Computed values

DFT-HSE06 predicts that an aluminum–nitrogen defect pair (Al_Zr–N_O) in monoclinic zirconia has an association energy (energy released on pairing) for Al_Zr[1-] + N_O[4+] ⇌ (Al_Zr–N_O)[3+] of 2.92 eV and an association energy (energy released on pairing) for Al_Zr[1-] + N_O[1-] ⇌ (Al_Zr–N_O)[2-] of -0.31 eV.
DFT-HSE06 gives an aluminum–vacancy defect pair (Al_B–Va_N) in h-boron nitride [P63/mmc, #194] (remark: Al_B–v_N(-1) has rearranged away from the named sites) a spin magnetic moment in the -1 charge state of 0 Bohr magnetons.
DFT-r2SCAN gives a neutral vacant copper site in copper scandium oxide Cu5Sc5O13 [P1, #1] (1a site (0.75, 0.02, 0.44), Cu-rich conditions) a formation energy before geometry optimization of 2.60 eV and a total moment difference (final − initial) of 1 Bohr magnetons.
r²SCAN+rVV10 predicts that the (10-12) face of cadmium zinc selenide CdZnSe2 [P3m1, #156] (terminated by a half-occupied layer of Zn, with Se beneath and, on the other side, terminated by a half-occupied layer of Zn, with CdSe beneath) has an averaged surface energy E_surf of 0.63 J m⁻², a height of occupied surface states above the valence-band maximum (VBM) of 0.58 eV and a mean direction-averaged surface stress (tensile positive) of 0.0 N/m.